DFT results

When a film, in (001) orientation, of ZrAgAl intermetallic (thickness t ≈ 11 Å (ordered-cell indices)) is calculated with GAM, the density of states within about 0.2 eV of the Fermi level is 0.654 states/eV per atom.
When the (001) face of C54 titanium digermanide [Fddd] (10.9 Å thick film) is calculated with r2SCAN+rVV10, the density of states within about 0.2 eV of the Fermi level is 0.664 states/eV per atom.
When the (100) face of PdFeOTe [P4/nmm] (5.8 Å thick film) is calculated with LDA+SOC, the density of states within about 0.2 eV of the Fermi level is 0.800 states/eV per atom, the largest spin moment on one atom is 3.080 μB and the largest orbital moment on one atom, in size is 0.056 μB.
We ran GGA-PBEsol on the (10-10) face of TiNiGa intermetallic [P-62m] (11.6 Å thick film) and found that its density of states within about 0.2 eV of the Fermi level is 0.881 states/eV per atom.
We ran HSE on a film, in (0001) orientation, of HfPd3 intermetallic (approximately 12 Å thick) and found that its density of states within about 0.2 eV of the Fermi level is 0.167 states/eV per atom.
We ran r²SCAN on the (100) surface of Au6AgIn3 [P21/m] (8.2 Å film) and found that its density of states within about 0.2 eV of the Fermi level is 0.295 states/eV per atom.
We ran r²SCAN on the (001) face of AgCu4 intermetallic [P4/nmm] (17.1 Å thick film) (remark: doubtful: this method may have relaxed the cell to another structure than the given one) and found that its density of states within about 0.2 eV of the Fermi level is 0.283 states/eV per atom.
When the (100) face of Ti2Ni2CuAl5 intermetallic [P4/mbm] (17.4 Å thick film) is calculated with GGA-PBEsol, the density of states within about 0.2 eV of the Fermi level is 0.509 states/eV per atom.
We ran DFT-LDA on zirconium nickel silicide (Zr3Ni2Si4) [C2/m] and found that its density of states within about 0.2 eV of the Fermi level is 0.395 states/eV per atom.
When the (11-20) face of BaPd2Ga intermetallic [R-3m] (4.4 Å thick film) is calculated with HSE (remark: doubtful), the density of states within about 0.2 eV of the Fermi level is 0.543 states/eV per atom.
We ran GGA-PBEsol on Sr2Fe2OSe2F2 [I4/mmm] and found that its density of states within about 0.2 eV of the Fermi level is 0.490 states/eV per atom, its spin polarisation near the Fermi level is -30.63 % and its largest spin moment on one atom is 3.197 μB.
When the (100) face of zirconium palladium hydride (Zr2PdH2) [I4/mmm] (4.7 Å thick film) is calculated with r2SCAN+D3(BJ)-ATM, the density of states within about 0.2 eV of the Fermi level is 0.669 states/eV per atom.
We ran HSE on a film, in (100) orientation, of Fe4Pd4Ni5 intermetallic (approximately 9 Å thick, indexed in the ordered unit cell, with Co on the outermost Fe sites) (remark: doubtful: the cells may be in different spin or electronic states, so their differences needn't come from the stated change) and found that its density of states within about 0.2 eV of the Fermi level is 0.224 states/eV per atom and its spin polarisation near the Fermi level is -37.08 %.
We ran MGGAC on the (100) surface of LaRuPdSi2 [I-4m2] (6.2 Å film) and found that its density of states within about 0.2 eV of the Fermi level is 0.666 states/eV per atom.
We ran HISS on the (001) surface of RuIr [Pmma] (9.4 Å film) and found that its density of states within about 0.2 eV of the Fermi level is 0.984 states/eV per atom.
When the (010) face of Y6SiTe3S2 [C2/m] (12.2 Å thick film) is calculated with r²SCAN, the density of states within about 0.2 eV of the Fermi level is 0.501 states/eV per atom.
When a sheet of Mo2SeTe3 [Pm] (1 layer) is calculated with SG4, the density of states within about 0.2 eV of the Fermi level is 0.259 states/eV per atom.
We ran HSE on the (100) face of LaZnAl intermetallic [Imm2] (6.9 Å thick film) and found that its density of states within about 0.2 eV of the Fermi level is 0.670 states/eV per atom.
When the (111) face of samarium dihydride [Fm-3m] (9.4 Å thick film) is calculated with r²SCAN, the density of states within about 0.2 eV of the Fermi level is 1.641 states/eV per atom, the spin polarisation near the Fermi level is 95.76 % and the largest spin moment on one atom is 5.476 μB.
When the (10-10) face of Mg6AuBi2 intermetallic [P-62m] (6.6 Å thick film) is calculated with r²SCAN (remark: doubtful), the density of states within about 0.2 eV of the Fermi level is 0.184 states/eV per atom.
We ran GGA-PBEsol on a sheet of NiTa2S6 [C2/m] (2 layers) and found that its density of states within about 0.2 eV of the Fermi level is 0.170 states/eV per atom.
We ran HSE on the (11-20) face of RuCoNi2 intermetallic [P-6m2] (3.8 Å thick film) (remark: doubtful: the run may have ended in a false, metastable or unconverged electronic or spin state) and found that its density of states within about 0.2 eV of the Fermi level is 0.304 states/eV per atom, its spin polarisation near the Fermi level is 10.51 % and its largest spin moment on one atom is 2.220 μB.
When the (11-20) face of PdNiSn2 intermetallic [P-3m1] (8.0 Å thick film) is calculated with HSE, the density of states within about 0.2 eV of the Fermi level is 0.487 states/eV per atom.
We ran HSE on the (10-10) face of Ba2Au6ZnGa intermetallic [R-3m] (7.9 Å thick film) and found that its density of states within about 0.2 eV of the Fermi level is 0.321 states/eV per atom.